Calculated properties

According to r²SCAN, Ti4Ru3Al (Pmmm) has a states at the Fermi level per eV per atom of its element (Ti 3d) of 0.64, a states at the Fermi level per eV per atom of its element (Ru 4d) of 0.13 and a states at the Fermi level per eV per atom of its element (Al 3p) of 0.049.
According to r²SCAN, Sr2LaIr9 (R-3m) has a states at the Fermi level per eV per atom of its element (Sr 4d) of 0.16, a states at the Fermi level per eV per atom of its element (La 5d) of 0.24, a states at the Fermi level per eV per atom of its element (La 4f) of 0.077 and a states at the Fermi level per eV per atom of its element (Ir 5d) of 0.92.